First-principles data

Task: estimate the r2SCAN meta-GGA result for Ge on Ga's site next to P on N's site in wurtzite GaN [P63mc] (charge +1, Cs symmetry).
Answer: d(P–Ge) at the defect 2.173 Å and net μ_spin 0 Bohr magnetons